Computed values

crystal  space group  system  method  result
Sn$_{4}$GeS$_{4}$Se$_{6}$  Cm, no. 8  two-dimensional (2D) nanosheet, 2 layers  r2SCAN+D3(BJ)-ATM  hole effective mass (harmonic mean over directions) 0.375 m0
FePt2Zn  P4/mmm  Cr substituting for Fe, 1 in 8  SevenNet-0 (machine-learned potential)  substitution energy E$_{sub}$ -0.5 eV